Computed values

Compound	Method	Remark	Result
melt-quenched amorphous Si–Ba–O–N (29.3 at.% Si, 10.8 at.% Ba, 40.7 at.% O and 19.2 at.% N)	r2SCAN+rVV10	a learned potential made the glass	volumetric mass density 3.599 g/cm^3; Young's modulus 82.7 GPa; cation coordination number (mean) 4.92; mean bond length ⟨d⟩ 2.160 Å; per-atom formation energy -2.45 eV/atom
amorphous As19Se59Te17S5	r2SCAN+rVV10	a learned potential made the glass	volumetric mass density 4.555 g/cm^3; Young's modulus 15.5 GPa; ⟨CN⟩ 2.24; mean bond length ⟨d⟩ 2.463 Å; per-atom formation energy 0.0333 eV/atom
melt-quenched amorphous Al$_{22.3}$Si$_{9.2}$Ca$_{8.4}$O$_{60.2}$	r2SCAN+rVV10	a learned potential made the glass	volumetric mass density 2.811 g/cm^3; Young's modulus 94.4 GPa; cation coordination number (mean) 4.61; mean bond length ⟨d⟩ 1.924 Å; per-atom formation energy -3.20 eV/atom
melt-quenched amorphous Y$_{13.4}$Sc$_{11.1}$Si$_{8.4}$Al$_{5.4}$O$_{61.7}$	a learned potential	-	volumetric mass density 3.946 g/cm^3; atomic density (N) 77.65 atoms/nm³; mean coordination number (CN) of cations 5.545
a-FeBP (atomic ratio Fe:B:P = 71:19:10)	r2SCAN	a learned potential made the glass	volumetric mass density 7.026 g/cm^3; ⟨CN⟩ 11.8; mean bond length ⟨d⟩ 2.460 Å; per-atom formation energy -0.0672 eV/atom
melt-quenched amorphous Zr$_{20.5}$Zn$_{8.8}$Nb$_6$O$_{64.7}$	r2SCAN+rVV10	a learned potential made the glass	volumetric mass density 5.470 g/cm^3; Young's modulus 134 GPa; cation coordination number (mean) 6.04; mean bond length ⟨d⟩ 2.088 Å; per-atom formation energy -3.13 eV/atom
amorphous Ge15S58Se27	r2SCAN+rVV10	a learned potential made the glass	volumetric mass density 2.971 g/cm^3; Young's modulus 11.1 GPa; ⟨CN⟩ 2.30; mean bond length ⟨d⟩ 2.224 Å; per-atom formation energy -0.0575 eV/atom
melt-quenched amorphous hafnium titanium aluminum oxide (Hf0.78Ti0.17Al0.05O1.975)	r2SCAN+rVV10	a learned potential made the glass	volumetric mass density 8.552 g/cm^3; Young's modulus 154 GPa; cation coordination number (mean) 6.31; mean bond length ⟨d⟩ 2.076 Å; per-atom formation energy -3.65 eV/atom
a-CoNbB (atomic ratio Co:Nb:B = 60:5:35)	r2SCAN	a learned potential made the glass	volumetric mass density 7.945 g/cm^3; ⟨CN⟩ 11.7; mean bond length ⟨d⟩ 2.344 Å; per-atom formation energy -0.0725 eV/atom
melt-quenched amorphous La$_{19.4}$Si$_{17.2}$O$_{63.4}$	r2SCAN+rVV10	a learned potential made the glass	volumetric mass density 4.775 g/cm^3; Young's modulus 74.7 GPa; cation coordination number (mean) 5.71; mean bond length ⟨d⟩ 2.224 Å; per-atom formation energy -3.45 eV/atom
amorphous Si76La15Al9 oxide	a learned potential	-	volumetric mass density 2.849 g/cm^3; atomic density (N) 66.20 atoms/nm³; mean coordination number (CN) of cations 4.393
melt-quenched amorphous GeSiTe (atomic ratio Ge:Si:Te = 7:21:72)	r2SCAN+rVV10	a learned potential made the glass	volumetric mass density 4.750 g/cm^3; Young's modulus 17.5 GPa; ⟨CN⟩ 2.61; mean bond length ⟨d⟩ 2.598 Å; per-atom formation energy 0.0355 eV/atom
a-MoNiTiCo (atomic ratio Mo:Ni:Ti:Co = 55:17:17:11)	r2SCAN	a learned potential made the glass	volumetric mass density 8.841 g/cm^3; ⟨CN⟩ 12.6; mean bond length ⟨d⟩ 2.765 Å; per-atom formation energy 0.128 eV/atom
amorphous Ga18Ge14As5Te63	r2SCAN+rVV10	a learned potential made the glass	volumetric mass density 5.401 g/cm^3; Young's modulus 23.8 GPa; ⟨CN⟩ 2.89; mean bond length ⟨d⟩ 2.669 Å; per-atom formation energy -0.0943 eV/atom
melt-quenched amorphous GeTeSe (atomic ratio Ge:Te:Se = 22:59:19)	r2SCAN+rVV10	a learned potential made the glass	volumetric mass density 5.151 g/cm^3; Young's modulus 19.3 GPa; ⟨CN⟩ 2.53; mean bond length ⟨d⟩ 2.620 Å; per-atom formation energy 0.00173 eV/atom
melt-quenched amorphous GeTeSe (atomic ratio Ge:Te:Se = 39:13:48)	r2SCAN+rVV10	a learned potential made the glass	volumetric mass density 4.640 g/cm^3; Young's modulus 22.7 GPa; ⟨CN⟩ 2.75; mean bond length ⟨d⟩ 2.459 Å; per-atom formation energy -0.130 eV/atom